CH$_{3}$CH$_{2}$CHC* → CH$_{3}$CHCHC* + H* on Al/Cu-terminated θ-CuAl$_{2}$(101); harmonic transition-state theory on r2SCAN+rVV10//rev-vdW-DF2 (remark: the same calculation in rev-vdW-DF2 missed its lab check on barriers); log10 of the forward rate constant in s⁻¹ (200 °C) 1.5; log10 of the forward rate constant in s⁻¹ (300 °C) 3.5; log10 of the forward rate constant in s⁻¹ (400 °C) 4.9; log10 of the backward rate constant in s⁻¹ (300 °C, per site at unit coverages) 3.8
Al$_{2}$O$_{3}$ on SiO$_{2}$ (both amorphous), Al atom (bonded to 4 O at 1.72 to 1.80 Å; 2.0 Å from the defect's centre; 3.2 Å into the amorphous Al2O3 from the interface) at an O vacancy with added 2 H (charge +4; 2.4 Å into the amorphous Al2O3 from the interface) in a stack; PBEsol ΔSCF on HSE06 geometries (remark: atoms' shifts narrowly missed their lab check; one small model of the interface; includes a wider rearrangement of the stack; an unsure alignment; atoms move off their sites; the passivant doesn't stay bonded at the defect; the frozen core made Al's shifts 12% off in test molecules); core-level Al 2p binding-energy shift (relative to the same atom without the defect) 2.20 eV; initial-state part of the Al 2p shift (relative to the same atom without the defect) 2.21 eV; final-state (screening) part of the Al 2p shift (relative to the same atom without the defect) -0.01 eV
oxygen vacancy (V_O) close to the interface between amorphous Y$_{2}$O$_{3}$ and amorphous SiO$_{2}$, 0.2 Å into the amorphous SiO2 from interface 1, at a site bonded to 2 Si + 1 Y; TASK (remark: one site in one model; shallow levels aren't counted); stable charge with the Fermi level at the VBM of amorphous Y2O3 2 e; stable charge with the Fermi level at the CBM of amorphous Y2O3 0.00 e
HfZrO4 in Pc, Rh on Hf's site, net spin 1 μB at charge 0 and 0 μB at charge -1; DD-r2SCAN (remark: such values missed their lab check); emission width at 0 K (electron capture at charge 0) 0.54 eV
atomic P on the Mo(100) surface, 1.3 P atoms/nm², most stable site; rev-vdW-DF2; vibrational frequency of P in the fixed host (lowest of three modes) 280 cm⁻¹; vibrational frequency of P in the fixed host (middle of three modes) 282 cm⁻¹; vibrational frequency of P in the fixed host (highest of three modes) 288 cm⁻¹
amorphous indium zinc oxide with an atomic In:Zn ratio of 2:1, In atom (bonded to 6 O at 2.09 to 2.33 Å), defect-free, quenched sample 3; r2SCAN with semicore states (remark: such values missed their lab check, which had only other elements; a learned potential made the glass); quadrupole coupling C_Q of ¹¹⁵In 199 MHz
elementary step SiH$_{3}$CH$_{3}$* → SiH$_{2}$CH$_{3}$* + H* on the Co/Si-terminated CoSi(100) surface precovered by 1.3 iPr-amd nm⁻², 1.56 nm² cell, iPr-amd: N,N'-diisopropylacetamidinate; RPBE//rev-vdW-DF2 (remark: not checked against measurements; it may split as it lands); reaction energy (each species adsorbed separately) -0.40 eV
HfO$_{2}$ (polar orthorhombic, No. 29) doped with Ca and Nb on 6.25% and 12.5% of the cation sites respectively, stress-free, one quasi-random Hf26Nb4Ca2O64 cell, uniform polarization reversal through the tetragonal structure; HSE06 on r2SCAN+rVV10 geometries (remark: not checked against measurements; the tetragonal structure is distorted); switching barrier 52.8 meV per formula unit
clean (-111) face of ZrO$_{2}$ in the monoclinic phase, surface Zr atom (bonded to 6 O, and to P of the adsorbate; 1.1 Å below the adsorbate-free surface's top heavy atom) beside intact adsorbed PH3, coverage 0.75 per nm²; PBEsol ΔSCF on r2SCAN+rVV10 geometries (remark: its lab check passed, but had no case like this; its calibration, in a metal, may not carry over; less sure for a transition metal in a compound); core-level Zr 3d5/2 binding energy (from the vacuum level of the adsorbate-free surface, calibrated to one measured line) 186.53 eV
polar o-phase (Pca21) ZrO$_{2}$ (010) film with 6 layers of metal ions and vacuum on both sides, polar axis c, 2×1 cell, bare, doped with 2 La for Zr and 1 O vacancy per 54 Å² cell, dopants in the outermost cation layer; r2SCAN+rVV10 (remark: not checked against measurements; includes a lasting rearrangement of the host); mean effective coordination number of La 5.55; mean bond length of La 2.421 Å; mean Bader charge of La 2.16 e; shortest distance from La to La 4.66 Å; shortest distance from La to O vacancy 2.79 Å; mean change in the bond vectors far from the dopants 0.02 Å
amorphous gallium zinc oxide with an atomic Ga:Zn ratio of 5:1, O atom (bonded to 3 Ga; to 2 Ga and 1 Zn without the defect; 2.23 Å from the defect) at an O vacancy holding two H (charge 0; as two H on metals; the missing O was bonded to 3 Ga; nearest metals Ga at 1.7 Å, Ga at 1.9 Å, Ga at 2.1 Å, Zn at 2.9 Å and Ga at 3.0 Å); LAK on r2SCAN geometries (remark: such values missed their lab check; a learned potential made the glass); quadrupole coupling C_Q of ¹⁷O 5.89 MHz
orthorhombic strontium bismuth tantalum oxide in Cmc2$_{1}$, barium dopant on a bismuth site; DFT-r2SCAN (remark: this charge state isn't settled); Bader charge of the Ba atom (defect charge +3) 1.63 e; Bader charge of the Ba atom (defect charge -1) 1.62 e
CH$_{3}$CHNCH$_{3}$ on Al/Cu-terminated η2-CuAl(001) (axis setting b < c < a); r2SCAN+rVV10//rev-vdW-DF2 (remark: the same calculation in rev-vdW-DF2 missed its lab check on binding energies); harmonic free energy of adsorption at 10 Pa (200 °C) -0.38 eV; harmonic free energy of adsorption at 10 Pa (300 °C) -0.10 eV; harmonic free energy of adsorption at 10 Pa (400 °C) 0.18 eV
Mg in place of one Si atom 0.4 Å below the Si-terminated ZrSi2(021) surface, axes c < a < b; rev-vdW-DF2; height of Mg above the clean surface's top atoms 0.01 Å; displacement of Mg from the lattice site 0.47 Å; distance from Mg to the nearest Si 2.81 Å; distance from Mg to the nearest Zr 3.04 Å; Bader charge of Mg 1.00 e; largest displacement of a host atom 0.14 Å
rhombohedral barium metatitanate, erbium dopant on a barium site, with chemical potentials relative to the elements of 0 eV for Er and 0 eV for Ba; r2SCAN with HSE06 band edges (remark: the guest's 4f shell is frozen; not checked against measurements); formation energy with Fermi level at valence band top (charge +1) -3.33 eV; formation energy with Fermi level in mid gap -1.35 eV
sigma-5 (210)[001] symmetric tilt grain boundary in fcc Ir with Ge impurity, substituting on the most compressed Ir site, one solute atom per 0.83 nm²; DFT-r2SCAN (remark: this method missed its lab check); segregation energy from a substitutional site in bulk Ir (negative if bound) -0.09 eV
hexagonal WC (tungsten monocarbide) in P-6m2, chlorine interstitial migration, at rest Cl takes a site of C and pushes that atom out, in the fastest direction, nearly isotropic; r2SCAN+rVV10 + harmonic transition-state theory on rescaled r2SCAN geometries and vibrations (remark: not checked against measurements; the small cell strains the interstitial, raising its energy; the small cell strains the saddle, raising its energy; a lower path may have been missed; most of the impurity would be trapped at vacancies, so a measured diffusivity would be lower); log10 of the diffusivity in m²/s (100 °C) -72.9; log10 of the diffusivity in m²/s (400 °C) -43.4; log10 of the diffusivity in m²/s (800 °C) -29.7; activation energy of diffusion (Arrhenius slope at 400 °C) 4.90 eV; log10 of the diffusion prefactor D0 in m²/s (400 °C) -6.7
monoclinic HfO2 in P21/c, Al on Hf's site next to a vacancy of O, on the O site with 3 Hf neighbours at a mean 2.08 Å, net spin 1 μB at charge +2 and 0 μB at charge +1, in a metastable form at charge +1; HISS (remark: this method missed its lab check); transition level above valence band (+2/+1) 1.12 eV; transition level below conduction band (+2/+1) 5.46 eV
diamond cubic Si in Fd-3m, Au on Si's site next to N on Si's site, in its lowest form at each charge; DFT-r2SCAN; lowest principal value of the elastic dipole (positive if it expands the crystal) (charge +1, Fermi level at the valence band top) -21.0 eV; middle principal value of the elastic dipole (positive if it expands the crystal) (charge +1, Fermi level at the valence band top) -13.0 eV; highest principal value of the elastic dipole (positive if it expands the crystal) (charge +1, Fermi level at the valence band top) 1.6 eV
(Sc, V) co-doped monoclinic HfO$_{2}$ (P21/c) with 6.25% Sc and 6.25% V on the cation sites, stress-free, one quasi-random Hf28Sc2V2O64 cell; DFT-r2SCAN (remark: not checked against measurements); shortest edge of the pseudocubic cell 5.088 Å; middle edge of the pseudocubic cell 5.145 Å; longest edge of the pseudocubic cell 5.315 Å
4-atom Ni cluster on bare CoSi$_{2}$(111), ending in a Si-Co-Si trilayer, unreacted with the surface; r2SCAN+rVV10 (remark: this method missed its lab check; the flat form isn't level); energy of the heaped or upright form less the flat-lying form 4.91 eV
α-Al2O3 in R-3c, Y on Al's site next to Zn on Al's site, charge 0, spin 1/2, about C1 symmetry, nucleus: Y with 8 O at 2.07 to 3.04 Å, part of the defect, 4.19 Å from the atom with the most spin; DFT-HSE06 (remark: the isotropic part lacks core polarization); principal ⁸⁹Y hyperfine value (smallest in size) -5.16 MHz; principal ⁸⁹Y hyperfine value (middle in size) -5.20 MHz; principal ⁸⁹Y hyperfine value (largest in size) -13.0 MHz
amorphous indium gallium oxide with an atomic In:Ga ratio of 1:1, Ga atom (bonded to 5 O; 3.74 Å from the defect) at an O vacancy with one H 3.2 Å away (charge -1; as H on metal; the missing O was bonded to 3 In and 1 Ga; the metals nearest to the vacant site are Ga at 1.7 Å, In at 1.8 Å, In at 2.5 Å, Ga at 3.6 Å and Ga at 3.7 Å); DFT-r2SCAN (remark: such values missed their lab check; a learned potential made the glass; metals trap two of the electrons, and in HSE06 such forms are almost never as stable as charge +1); quadrupole coupling C_Q of ⁷¹Ga 12.7 MHz; field-gradient asymmetry η 0.57
amorphous indium gallium oxide with an atomic In:Ga ratio of 1:2, O atom (bonded to 3 In and 1 Ga at 1.86 to 2.39 Å), defect-free, quenched sample 4; LAK on r2SCAN geometries (remark: such values missed their lab check; a learned potential made the glass); quadrupole coupling C_Q of ¹⁷O 2.89 MHz